Computed values

C2 Nb1 W1 in P-6m2 by DFT-PBE => bulk modulus B0 321 GPa
Ag4 Ba1 Te3 in Cmcm by r2SCAN+rVV10 => density 7.14 g/cm3, cohesive energy 3.38 eV/atom
Be1 P1 V2 in Pmn21 by DFT-r2SCAN => density 5.22 g/cm3, E_hull (compound itself excluded from the hull) 21 meV atom⁻¹, cohesive energy 4.80 eV/atom, electronic density of states at the Fermi level N(EF) 0.62 per eV per atom
Cu1 F4 K1 in P21/c by DFT-r2SCAN => maximum on-site magnetic moment 1.12 μB, μ_0M_s 0.00 T, magnetic energy difference ΔE = E_other − EFM (lowest-energy other order) -163 meV per magnetic atom